Calculated properties

With r²SCAN, we obtain for SrIn<sub>8</sub> (I4/mmm) a ΔH<sub>f</sub> of -0.18 eV/atom.
Calculations on the point defect Ti<sub>Zr</sub> (next to 2 Ni and 10 Si) in Zr<sub>2</sub>NiSi<sub>3</sub> (Fmmm) (1 out of 8) with HSE12s+SOC yield a mean density of states in a window of roughly ±0.4 eV centred on E<sub>F</sub> of 0.225 states/eV per atom.
With HSE06+D3(BJ), we obtain for the neutral point defect Se<sub>i</sub> in La<sub>2</sub>SeF<sub>2</sub>Cl<sub>2</sub> (R-3m) (28-atom host supercell, chemical potentials taken from the elemental phases) (remark: doubtful: it includes the strain energy of another functional's geometry) an E<sub>f</sub> of 1.82 eV.
Calculations on Au<sub>4</sub>MgIn<sub>7</sub> (Fd-3m) (two solute atoms far from each other) with r²SCAN (remark: doubtful) yield a defect pairing energy (negative when pairing is favourable) of 0.104 eV.
Calculations on Zn<sub>6</sub>S<sub>5</sub>Te (C2) with PET-OMAD-S (machine-learned potential) yield an incompressibility of 70 GPa.
Calculations on the (11-20) surface of KLaS2 (R-3m) (8.5 Å film) with GGA-PBEsol yield an E<sub>vac</sub> − E<sub>VBM</sub> of 4.48 eV.
With r²SCAN, we obtain for the neutral point defect Y<sub>i</sub> in SrY<sub>2</sub>Al<sub>9</sub> (R-3m) (supercell size: 48 atoms) a mean density of states in a window of roughly ±0.4 eV centred on E<sub>F</sub> of 0.440 states/eV per atom.
Calculations on a (110) slab of MgRuCoGe (F-43m) (thickness t = 6.3 Å) with r²SCAN+rVV10 (remark: doubtful: the cells may be in different spin or electronic states, so their differences needn't come from the stated change) yield a mean density of states in a window of roughly ±0.2 eV centred on E<sub>F</sub> of 0.555 states/eV per atom.
Calculations on Lu<sub>8</sub>O<sub>8</sub>H<sub>3</sub>F<sub>5</sub> (R3m) with GGA-PBEsol yield a direction-averaged hole mass m<sub>h</sub> (harmonic mean) of 1.680 mₑ, a Voigt–Reuss–Hill shear modulus of 63.46 GPa, an isotropic Young's modulus in the Voigt–Reuss–Hill (VRH) scheme of 165.8 GPa, a maximum phonon frequency at Γ (simulation cell) of 1034 cm-1, a ΔH<sub>mix</sub> relative to LuOF (R-3m) and LuOH (R-3m) of 11.22 meV/atom and a Poisson's ratio ν<sub>H</sub> in the Hill approximation of 0.306.
With r²SCAN, we obtain for Sc<sub>6</sub>Zn<sub>2</sub>CS (C2/m) a shear sound speed (polycrystalline) of 3.471 km s⁻¹ and a Debye temperature (elastic) of 430.1 K.
Calculations on Hf<sub>2</sub>Nb<sub>16</sub>C<sub>15</sub> (C2/m) (pair arrangement: intermediate) with r²SCAN+rVV10+SOC (remark: doubtful: it includes the strain energy of another functional's geometry) yield a defect pairing energy (negative when pairing is favourable) of 0.031 eV.
Calculations on a neutral Mn vacancy in MoMnCo2 (P4/mmm) (32-atom cell, from the pure elements) with GGA-PBEsol yield an E<sub>f</sub> of 2.44 eV.
Calculations on a (110) film of HfTiNbSn (about 12 Å thick) with rev-vdW-DF2 yield a mean density of states in a window of roughly ±0.2 eV centred on E<sub>F</sub> of 0.979 states/eV per atom.
Calculations on MgBi<sub>2</sub> (C2/m) with GGA-PBEsol yield a unit-cell edge length a of 11.37 Å, a b-axis lattice constant of 3.423 Å, a lattice parameter c of 9.561 Å, a density of 8.776 g/cm³, a mean nearest-neighbour distance of 3.077 Å and a lattice angle β of the conventional cell of 115.9 degrees.
With r²SCAN, we obtain for the point defect Al<sub>Ga</sub> (6-fold site) in BaIr<sub>2</sub>Ga<sub>3</sub> (Cmcm) (1 out of 12) a unit-cell edge length a of 10.62 Å, a b-axis lattice constant of 7.791 Å, a lattice parameter c of 5.677 Å, an average distance from the impurity site to the 6 nearest atoms of 2.583 Å and a volumetric strain based on volume per atom of -0.116 %.
With GGA-PBEsol, we obtain for Mn<sub>4</sub>OsGe (Cmmm) (remark: doubtful: it relaxed to a cell whose proportions differ from the given one's by over 8%) a mean density of states in a window of roughly ±0.4 eV centred on E<sub>F</sub> of 1.150 states/eV per atom, a spin polarisation near the Fermi level of -1.66 % and a maximum site-projected spin moment of 1.874 Bohr magnetons.
With r²SCAN, we obtain for Ti<sub>2</sub>ZnAl<sub>2</sub>Ga (P2/m) a unit-cell edge length a of 3.833 Å, a b-axis lattice constant of 4.012 Å, a lattice parameter c of 6.304 Å, a density of 5.120 g/cm³, a mean nearest-neighbour distance of 2.706 Å and an average distance from Al to its 12 nearest neighbors of 2.800 Å.
With PET-OMAD-S (machine-learned potential), we obtain for Sr3Ag9Zn2 (Immm) a Voigt–Reuss–Hill shear modulus of 18.97 GPa, an isotropic Young's modulus in the Voigt–Reuss–Hill (VRH) scheme of 51.45 GPa and a Poisson's ratio ν<sub>H</sub> in the Hill approximation of 0.356.
With PET-OMat-S (machine-learned potential), we obtain for the point defect P<sub>Si</sub> (site 7 of 7) in GeSi<sub>13</sub> (Cm) (1 out of 65) a substitution energy E<sub>sub</sub> of 0.06 eV.
With HSE12s, we obtain for the (10-10) surface of ZrCoC (P-62m) (15.4 Å film) a calculated E<sub>g</sub> of 0.00 eV.
With DD-RSH-CAM, we obtain for a neutral H vacancy in RbGaPH (P3m1) (36-atom cell) a calculated E<sub>gap</sub> (HOMO-LUMO) of 0.828 eV, a net spin magnetic moment per cell of 1 Bohr magnetons and a maximum site-projected spin moment of 0.154 Bohr magnetons.
Calculations on the point defect Mo<sub>Au</sub> in NiAs-type AuSn (1 out of 16) with GAM yield a mean density of states in a window of roughly ±0.4 eV centred on E<sub>F</sub> of 0.439 states/eV per atom.
With MACE-MPA-0 (machine-learned potential), we obtain for Ti<sub>2</sub>TaNbN<sub>4</sub> (I4/mmm) a lowest Γ-point phonon frequency excluding acoustic modes (imaginary reported as negative) of 33.17 cm-1.
Calculations on Hf substituting for Sr in scheelite-type SrMoO4 (I41/a) (1 in 4) with DD-r²SCANH yield a calculated maximum gap around the Fermi energy of 2.568 eV, a calculated E<sub>gap</sub> (HOMO-LUMO) of 2.296 eV, a net spin magnetic moment per cell of 2 Bohr magnetons and a maximum site-projected spin moment of 0.779 Bohr magnetons.
With PBEsol+SOC, we obtain for a (100) slab of Pu<sub>2</sub>Pd<sub>2</sub>In (P4/mbm) (thickness t = 3.7 Å) (remark: not the ground state) a total magnetic moment per atom of 2.11 μ_B/atom.
With r²SCAN+D3(BJ)-ATM, we obtain for NaScGe2O6(001) (C2/c) (8.0 Å thin film) an E<sub>vac</sub> − E<sub>VBM</sub> of 6.12 eV.
With r²SCAN, we obtain for ScInN<sub>2</sub> (Pmc2<sub>1</sub>) a direction-averaged hole mass m<sub>h</sub> (harmonic mean) of 1.615 mₑ.
With LDA, we obtain for Mg<sub>2</sub>AgGaS<sub>4</sub> (I-42m) a ΔH<sub>f</sub> of -1.05 eV/atom.
Calculations on a (110) slab of V<sub>2</sub>RhPt<sub>3</sub> (Pmm2) (thickness t = 8.7 Å) with r²SCAN+SOC yield a vacuum work function of 5.07 eV.
With HSEsol, we obtain for TiCoP (Pnma) a calculated E<sub>g</sub> of 0.00 eV.
Calculations on a (11-20) slab of V<sub>2</sub>CoNi<sub>2</sub>Si<sub>4</sub> (P3m1) (thickness t = 7.5 Å) with BLYP yield a total magnetic moment per atom of 0.40 μ_B/atom.
With HISS, we obtain for the (100) surface of Sr2CoWO6 (I4/m) (5.5 Å film) (remark: not the ground state; doubtful: this k-mesh is coarse for a metal) an E<sub>vac</sub> − E<sub>VBM</sub> of 6.96 eV.